According to DFT (r2SCAN), interstitial H atom in the vicinity of the a-ZrO2/a-Al2O3 interface (host a-ZrO2, depth from interface 2: 1.9 Å, bonded neighbors: 1 O at q = +1, 2 Zr at q = -1) (remark: one site in one model; a metastable level in HSE06; the H stays a proton, with its electrons on the stack's own atoms; the same calculation in HSE06 missed its lab check) has a transition level above valence band of amorphous ZrO2 (0/-1) of 2.78 eV.